Simulation summary

crystal; symmetry; case; theory; remark; result
Hf₂AuIn; I4/mmm; -; DFT-LDA; -; density of states within about 0.4 eV of the Fermi level 0.845 states/eV per atom
YCu₃P₂; P3̄m1; -; DFT-LDA; -; density of states within about 0.4 eV of the Fermi level 0.112 states/eV per atom
PdAuSn₈; P2/c; 2:2 superlattice; mBEEF; -; density of states within about 0.4 eV of the Fermi level 0.389 states/eV per atom
PdAu; Fd3̄m; 2:2 superlattice; DFT (PBEsol); -; density of states within about 0.4 eV of the Fermi level 0.729 states/eV per atom
Ga₂AsSb; R3̄m; -; DFT (PBEsol); -; density of states within about 0.4 eV of the Fermi level 0.460 states/eV per atom
LiSmTeSe; R3m; 1:1 superlattice; DFT (PBEsol); -; "density of states within about 0.4 eV of the Fermi level 2.046 states/eV per atom; spin polarisation near the Fermi level 89.41 %; largest spin moment on one atom 5.255 μB"
Ti₂Ta₂Ru₂Co₃Ni₃; R3m; 1:1 superlattice; hybrid DFT (HSE06); -; density of states within about 0.4 eV of the Fermi level 0.755 states/eV per atom
LuTaN2; P63/mmc; -; r2SCAN+rVV10; -; density of states within about 0.4 eV of the Fermi level 0.023 states/eV per atom
AgHgAl₂O₄; P6̄m2; -; rMGGAC; -; density of states within about 0.4 eV of the Fermi level 0.289 states/eV per atom
CaPdAlSi; R3m; -; vdW-DF3-opt1; -; density of states within about 0.4 eV of the Fermi level 0.453 states/eV per atom
PrNi₂In; Pmma; -; MS-PBEl; -; "density of states within about 0.4 eV of the Fermi level 1.223 states/eV per atom; spin polarisation near the Fermi level 55.94 %; largest spin moment on one atom 1.978 μB"
TaNbFe₄Pt₂; P4/mmm; 2:2 superlattice; DFT (PBEsol); -; "density of states within about 0.4 eV of the Fermi level 0.886 states/eV per atom; spin polarisation near the Fermi level -51.38 %; largest spin moment on one atom 1.696 μB; magnetocrystalline anisotropy (positive for an easy axis) 0.491 meV/atom; magnetocrystalline anisotropy per volume (positive for an easy axis) 5.929 MJ/m³; orbital moment of the most magnetic element 0.045 μB"
SrMg2Au; Cmcm; -; DFT (PBEsol); -; density of states within about 0.4 eV of the Fermi level 0.539 states/eV per atom
TmCd₃; Pm3̄m; -; hybrid DFT (HSE06); -; "density of states within about 0.4 eV of the Fermi level 0.579 states/eV per atom; spin polarisation near the Fermi level -14.52 %; largest spin moment on one atom 1.071 μB"
Ta₅Nb₅Mn₂; Pmmm; 1:1 superlattice; MS2; -; density of states within about 0.4 eV of the Fermi level 0.992 states/eV per atom
NiAuSn₄; P4/mmm; -; DFT (PBEsol); -; density of states within about 0.4 eV of the Fermi level 0.452 states/eV per atom
Ag₄InGa; Amm2; 1:1 superlattice; WC; -; density of states within about 0.4 eV of the Fermi level 0.280 states/eV per atom
Ca2AgMg; P21/m; -; DFT (PBEsol); -; density of states within about 0.4 eV of the Fermi level 0.767 states/eV per atom
HfTi2AlN; Cmcm; -; DFT (PBEsol); -; "density of states within about 0.4 eV of the Fermi level 0.564 states/eV per atom; highest zone-centre vibration of the computed cell 594.6 cm⁻¹"
Mn2Pd4SiGe; Amm2; 1 + 1 superlattice; DFT (r2SCAN); -; "density of states within about 0.4 eV of the Fermi level 0.323 states/eV per atom; spin polarisation near the Fermi level -8.52 %; largest spin moment on one atom 4.091 μB"
TiRhCu₂Ni₂; Imm2; 1:1 superlattice; hybrid DFT (HSE06); doubtful: the average over energy may be far from the value at the Fermi level itself, and can even change the other way; density of states within about 0.4 eV of the Fermi level 0.491 states/eV per atom
SrRhNiBi2; P4/nmm; -; mBEEF; -; density of states within about 0.4 eV of the Fermi level 0.636 states/eV per atom
SrCoPdGa; Pmm2; 1 + 1 superlattice; rMS-RPBEl; -; "density of states within about 0.4 eV of the Fermi level 0.576 states/eV per atom; spin polarisation near the Fermi level -34.18 %; largest spin moment on one atom 1.437 μB"
MgAuB₄; P6/mmm; 1:1 superlattice; AM05; -; density of states within about 0.4 eV of the Fermi level 0.289 states/eV per atom